| crystal | symmetry | case | functional | remark | result |
|---|---|---|---|---|---|
| FrVTe2 | C2/c | - | r²SCAN | doubtful: the gap is so narrow that the bands may be crossed or inverted | theoretical band gap E_g 0.1 eV |
| NbFe2In | Fm-3m | neutral In antisite on the Fe site, supercell of 32 atoms | OFR2 | doubtful | DOS near E_F (about ±0.4 eV) 0.469 states/eV per atom; spin polarization around the Fermi energy 6.54 %; total magnetization of the cell 1.101 μ_B; max. atomic spin moment m_s 1.770 μ_B |
| Co3NiCu3 | R3m | Mn substituting for Co (site 3 of 3), dopant: Mn, 16.7% | GGA-PBEsol | - | DOS near E_F (about ±0.4 eV) 0.994 states/eV per atom; spin polarization around the Fermi energy -47.15 %; total magnetization of the cell 10.94 μ_B; max. atomic spin moment m_s 1.707 μ_B |
| ilmenite-type zinc metasilicate | - | - | HSE | - | theoretical maximum bandgap in the neighbourhood of the Fermi energy 5.960 eV; theoretical HOMO-LUMO energy gap ΔE_HL 5.960 eV |